VRuNi2 [P4/mmm] by MACE-MPA-0 (machine-learned potential) -> bulk modulus B 232 GPa